## CHfNTi (space group No. 123)
DFT-PBE results
remark: without LO-TO splitting
top optical phonon: 620 cm-1

## ordered GeZnSe0.5Te1.5 (space group No. 123)
DFT (LDA) results
energy of formation: -0.14 eV/atom